Computed values

Compound & System & Functional & Remark & Result \\
\hline
acetone adsorbed on α-cristobalite SiO2(101) with 2.4 OSiMe3 and 2.4 OH per nm² & molecularly adsorbed at 0.61 per nm² & r²SCAN+rVV10 & distant slab atoms move, so it may depend on the cell's size; one of several forms of this termination; at best metastable, as a reacted form is lower in r2SCAN+rVV10 & closest H···O hydrogen-bonding contact, surface O-H as donor 1.72 Å; largest change in C–C bond distance upon adsorption -0.018 Å; largest change in d(C–O) from the free to the adsorbed molecule 0.014 Å \\
Si₂H₆(ads) on F-precovered Mo(110) with an F areal density of 7.1 × 10^14 cm⁻² & surface cell area 1.12 nm² & rev-vdW-DF2 & the layer rearranges into a higher form than its reference, and a lower one may exist; an adsorbate has partly split; an adsorbed state may be short-lived; it may split as it lands & net charge of the adsorbed species by Bader analysis -0.58 e; adsorption-induced work function change -0.29 eV; highest adsorbate normal-mode frequency (harmonic approximation) 2151 cm⁻¹ \\
insertion WF₆(g) + SiCl₂(g) → W(SiCl₂F)F₅(g) & - & CCSD(T)//ωB97X-D3(BJ) & the same calculation in ωB97M-V missed its lab check on activation energies; its basis overbinds saddles with such heavy atoms, so the barrier is probably too low & H(TS) − H(separated reactants) at 298 K on the singlet (S = 0) surface 49.4 kJ mol⁻¹ \\
reaction Al(N(CH3)2)2(Cp)* → Al(N(CH3)2)(Cp)* + N(CH3)2* on Al-terminated Al3Ta(110) & - & harmonic transition-state theory on rev-vdW-DF2 & this method missed its lab check on barriers & log10 of the rate constant of the forward reaction in s⁻¹ at 200 °C 7.2; log10 of the rate constant of the forward reaction in s⁻¹ at 300 °C 8.3; log10 of the rate constant of the forward reaction in s⁻¹ at 400 °C 9.0; log10 of the reverse reaction rate per site in s⁻¹ at unit coverages and 300 °C 6.5; log10 of the reaction probability per incident gas molecule at 300 °C 0.0 \\